Within PBE0-D3(BJ)/SMD//B3LYP-D4 with no outer waters and a literature proton hydration energy, H⁺ release from aqueous [Cr(SO4)(H2O)5]⁺ to form dissolved [Cr(SO4)(OH)(H2O)4] (ligand, in any protonation state: sulfate) (remark: the same calculation in ωB97M-V/SMD missed its lab check; the method's mean absolute error on like measurements is 4.1 log units) is found to have an acid dissociation constant (pKa) at 25 °C of 1.4.
the reaction HCOOH* → HCOO* + H* on Ru(0001) precovered with 1.3 dmbd per nm² (1.59 nm² cell, dmbd: 2,3-dimethylbutadiene) was studied in optB88-vdW//rev-vdW-DF2 (remark: not checked against measurements), where its reaction energy E_rxn, non-interacting separate adsorbates equals -1.15 eV.
the elementary step AlH(CH3)2* → AlH(CH3)* + CH3* on CoAl(110) (Al/Co termination) precovered with 6.6 Cl per nm² (0.91 nm² cell) was studied in optB88-vdW//rev-vdW-DF2 (remark: this method puts whole depositions too far uphill; a bond is so stretched that an adsorbate may be little more than its pieces; an adsorbed state may be short-lived), where its reaction energy E_rxn, non-interacting separate adsorbates equals -0.09 eV.
Within BEEF-vdW on rev-vdW-DF2 geometries, an ordered monolayer of the aminosilane C10H17NSi (O-H* + R-SiMe2(NMe2) → O-SiMe2R* + HNMe2, R = phenyl) on α-quartz SiO2(10-10) with 7.6 vicinal silanols per nm² (2.55 molecules per nm², 2 per cell) (remark: not checked against measurements) is found to have an energy change per molecule on reaction of the gas with the uncoated surface (negative if energy is released) of -0.67 eV.
one Ru atom replacing one Al atom 2.9 Å under the Al-terminated (100) face of NiAl was studied in rev-vdW-DF2, where its height of Ru relative to the top atomic plane of the clean surface equals -2.73 angstrom, its distance of Ru from the ideal lattice position equals 0.12 angstrom, its distance between Ru and the closest Al atom equals 2.53 angstrom, its distance between Ru and the closest Ni atom equals 2.64 angstrom, its Bader effective charge of Ru equals -1.01 e and its maximum displacement of the host atoms equals 0.32 angstrom.
A tin atom occupying a bismuth lattice site (Sn_Bi) in α-bismuth(III) telluride (with the pure elements as reservoirs) was studied in rev-vdW-DF2 with HSE06 band edges (remark: not checked against measurements), where its defect formation energy E^f for a mid-gap Fermi level equals 0.04 eV and its defect charge state q (E_F at midgap) equals -1 e.
the reaction Ir(CH2CHCHCH2)(Cp)* → Ir(CH2CHCCH2)(Cp)* + H* on Ir(211) precovered with 1.6 (Cp) per nm² (1.82 nm² cell) was studied in harmonic transition-state theory on RPBE//rev-vdW-DF2 (remark: may be too fast, as any rise to the separated fragments isn't counted), where its log10 of the forward rate constant in s⁻¹ at 200 °C equals 6.5, its log10 of the forward rate constant in s⁻¹ at 300 °C equals 7.6, its log10 of the forward rate constant in s⁻¹ at 400 °C equals 8.4 and its log10(s_r) at 300 °C, with s_r the reactive sticking coefficient without blocking by the layer equals 0.0.
the reaction W((CH3)3CN)2(N(CH3)2)2(g) + 12 HCOOH(g) → W(s) + 24 CO(g) + 27 H2(g) + 2 N2(g) was studied in RPBE//rev-vdW-DF2 (remark: this method missed its lab check, putting depositions too far uphill), where its reaction energy without zero-point or thermal corrections equals 30.22 eV, its Gibbs free energy of reaction at 200 °C and 1 bar partial pressure of each gas equals -2.52 eV, its Gibbs free energy of reaction at 300 °C and 1 bar partial pressure of each gas equals -7.93 eV and its Gibbs free energy of reaction at 400 °C and 1 bar partial pressure of each gas equals -13.38 eV.
The reaction Cu* + N2H4(g) → Cu(N2H4)* at a top Cu atom (originally bonded to 3 Cl) on (110) CuCl (1.60 nm² cell) was studied in RPBE//r2SCAN+rVV10 (remark: not checked against measurements; the whole slab distorted, so it may not be the real surface), where its reaction energy of ligand uptake equals -0.46 eV.
Within r2SCAN+rVV10, a free-standing (100) film of 6 cation layers cut from cubic (Fm-3m) HfO2 (with 2 H2O taken up on each face per 25 Å² cell) (remark: not checked against measurements; the film left that phase as it relaxed, and what it became depends on the search; sensitive to the arrangement of H) is found to have a layer-averaged cation Bader charge (cation layer 1, numbered from the side with the higher vacuum level) of 2.67 e, a layer-averaged cation Bader charge (cation layer 2, numbered from the side with the higher vacuum level) of 2.66 e, a layer-averaged cation Bader charge (cation layer 3, numbered from the side with the higher vacuum level) of 2.66 e, a layer-averaged cation Bader charge (cation layer 4, numbered from the side with the higher vacuum level) of 2.66 e, a layer-averaged cation Bader charge (cation layer 5, numbered from the side with the higher vacuum level) of 2.66 e and a layer-averaged cation Bader charge (cation layer 6, numbered from the side with the higher vacuum level) of 2.65 e.
An O atom (bonded to H and C; donating an H bond to O) of intact adsorbed HCOOH on hydroxylated β-Ga2O3(010) surface with 5.8 terminal and 5.8 bridging OH groups per nm² (coverage 0.73 per nm²) was studied in r2SCAN+rVV10 (remark: partly dissociated, with a bond stretched by over 18%; at best metastable, as a reacted form is lower), where its interatomic distance between bonded O and H atoms equals 1.15 angstrom, its interatomic distance between bonded O and C atoms equals 1.26 angstrom, its hydrogen-bond distance from the donated H to the O acceptor equals 1.28 angstrom and its z − z(top heavy atom of the adsorbate-free surface) equals 1.1 angstrom.
Within DD-RSH-CAM, interstitial Pt in HfZrO4 [P21] (an ordered alloy) is found to have a closest platinum–oxygen distance, charge state +4 of 1.96 angstrom, a closest platinum–oxygen distance, charge state +2 of 1.95 angstrom and a closest platinum–oxygen distance, charge state 0 of 2.01 angstrom.
A chromium atom occupying a zirconium lattice site (Cr_Zr) in monoclinic zirconium oxide (charge -1, spin 3/2, about C1 symmetry, nucleus: O with 1 Cr at 1.93 Å and 2 Zr at 2.02 to 2.14 Å, 1.93 Å from the atom with the most spin) was studied in DD-PBE0 on HSE06 geometries, where its ¹⁷O Fermi contact term equals 3.14 MHz, its ¹⁷O anisotropic hfi parameter (A∥ − a)/2 equals 1.74 MHz, its nuclear quadrupole coupling constant of ¹⁷O equals -2.00 MHz and its site spin magnetisation (Voronoi-cell integration) equals 0.026 electrons.
An O atom (neighbours Ga at 1.83 Å (which has 4 O), In at 2.06 Å (5 O), In at 2.25 Å (6 O); H at 2.07 Å; 2.07 Å from the defect) at an O vacancy holding one H (charge -1; as H on metal; the missing O was bonded to 2 In and 2 Ga; nearest metals Ga at 1.6 Å, Ga at 1.7 Å, In at 2.5 Å, In at 2.9 Å and In at 3.5 Å) in a-InGaZnO (In:Ga:Zn = 3:2:1) was studied in DFT (r2SCAN) (remark: such values missed their lab check; a learned potential made the glass; metals trap two of the electrons, and in HSE06 such forms are almost never as stable as charge +1; includes a lasting rearrangement of the glass), where its C_Q(¹⁷O) equals 6.78 MHz and its η (EFG) equals 0.24.
Within DFT (r2SCAN), an yttrium–oxygen defect pair (Y_Al–O_i) in corundum (aluminium oxide) (charge 0, atom: O with 1 O at 1.43 Å and 3 Al at 1.85 to 1.97 Å, bonded to the defect's own O) is found to have a net Bader charge on O in the ground state of -0.96 e and a defect-induced change in the Bader charge on oxygen of 0.71 e.
Sn(NMe2)4 adsorbed on hydroxylated rutile SnO2(110), with 4.7 terminal OH and 4.7 bridging OH per nm² (coverage 0.78 per nm², intact) was studied in r2SCAN+rVV10 (remark: at best metastable, as a reacted form is lower in r2SCAN+rVV10), where its deformation energy of the surface equals 0.25 eV, its adsorbate distortion energy equals 0.19 eV, its interaction term of the adsorption energy, with adsorbate and surface in their deformed geometries equals -1.45 eV and its E_ads,nl (nonlocal dispersion part of the adsorption energy) equals -0.64 eV.
An ordered monolayer of the phosphonic acid C6H7O3P (R-PO(OH)2 → RPO3* + H2, R = phenyl) on clean Pt(111) (3.75 molecules per nm², 1 per cell) was studied in optB88-vdW on rev-vdW-DF2 geometries (remark: this kind of calculation missed its lab check; such changes were mostly too negative; noisy by about 0.05 eV), where its ΔWF upon coating equals -1.66 eV.
Within hybrid DFT (HSE06), a cadmium–zinc defect pair (Cd_Ga–Zn_Ga) in gallium(III) nitride (charge -1, spin 1/2, about C1 symmetry, nucleus: Ga with 4 N at 1.91 to 1.95 Å, 1.91 Å from the atom with the most spin) (remark: the isotropic part lacks core polarization) is found to have an isotropic hyperfine parameter a(⁶⁹Ga) of -87.8 MHz and a ⁶⁹Ga anisotropic hyperfine parameter b (A∥ = a + 2b) of -1.41 MHz.
Within DFT (r2SCAN), an ordered alloy with Pb on 1 of 16 Mo sites in Mo [Im-3m] (neutral Mo15Pb cell of symmetry Pm-3m, in tension along [100], other stresses relaxed) is found to have an E_strain at tensile strain ε = 15% of 221.6 meV atom⁻¹ and an E_strain at tensile strain ε = 17.5% of 269.5 meV atom⁻¹.
Within hybrid DFT (HSE06), a rhodium atom occupying a silicon lattice site (Rh_Si) in zinc-blende silicon carbide (net spin 1 μB at charge 0 and 2 μB at charge -1) (remark: such values missed their lab check) is found to have a reorganization energy in charge state 0, from the optimized geometry of charge state -1 of 0.29 eV, an electron–phonon coupling strength (Huang–Rhys factor) in charge state 0, from the geometry of charge state -1 of 4.2, an effective mode energy in charge state 0, one-dimensional 0/-1 configuration coordinate of 59 meV, a reorganization energy in charge state -1, from the optimized geometry of charge state 0 of 0.29 eV, an electron–phonon coupling strength (Huang–Rhys factor) in charge state -1, from the geometry of charge state 0 of 4.2 and an effective mode energy in charge state -1, one-dimensional 0/-1 configuration coordinate of 60 meV.
One impact of a neutral 25 eV Ar atom on partially F-exchanged Cl–Si(100)-(2×1), one Cl per dimer atom before 3.4 exchanges of Cl for F per nm² (incident along the normal, aimed at a point 0.1 Å from the highest Si atom, on a line that passes 0.58 Å from F 1.5 Å above the top and 0.10 Å from Si at the top, slab at 0 K, depths below the host's highest atom, negative above it) was studied in r2SCAN molecular dynamics (remark: one trajectory, not a mean), where its distance from the impinging particle to its closest neighbor after 43.3 fs of simulation time equals 2.40 angstrom, its distance from the impinging particle to its closest neighbor after 63.8 fs of simulation time equals 2.35 angstrom, its distance from the impinging particle to its closest neighbor after 144.5 fs of simulation time equals 2.90 angstrom, its distance from the impinging particle to its closest neighbor after 210.5 fs of simulation time equals 3.45 angstrom, its distance from the impinging particle to its closest neighbor after 240.5 fs of simulation time equals 3.70 angstrom and its distance from the impinging particle to its closest neighbor after 301 fs of simulation time equals 4.11 angstrom.
Within RPBE on rescaled r2SCAN geometries, an extra H atom in amorphous Ru70Ta30 (in one cell, at the highest saddle of the easiest endless path, with nearby atoms Ru 1.70, Ru 1.76, Ta 1.98 Å away, without zero-point energy) (remark: the same calculation in r2SCAN missed its lab check on diffusion barriers; for H in metallic glasses such barriers are mostly above the measured ones; a learned potential made the glass) is found to have an activation energy for permeation per atom relative to H2 gas of 0.45 eV and an activation barrier for diffusion of 0.57 eV.
interstitial H in non-crystalline In-Ti oxide of metal ratio In:Ti = 5:1 (charge -1, as a hydroxyl whose O is bonded to In at 2.23 Å, In at 2.34 Å, In at 2.38 Å, with the next O 1.85 Å from H) was studied in DFT (r2SCAN) (remark: a learned potential made the glass; this method's wavenumbers just missed their lab check), where its harmonic O-H stretching frequency equals 3450 cm^-1, its O–H bond distance equals 0.980 angstrom and its Bader charge of the hydrogen atom equals 0.60 e.
Within HSE06 on r2SCAN geometries, an O atom (bonded to 1 In and 3 Ga; to 2 In and 2 Ga without the defect; 3.79 Å from the defect) at an O vacancy (charge +2; the missing O was bonded to 2 In and 1 Ga; nearest metals In at 1.6 Å, Ga at 2.6 Å, In at 2.6 Å, Ga at 3.1 Å and Ga at 3.6 Å) in In-Ga-O in the amorphous phase (In:Ga at. ratio 1:2) (remark: such values missed their lab check; a learned potential made the glass; includes a lasting rearrangement of the glass) is found to have a C_Q(¹⁷O) of -3.47 MHz.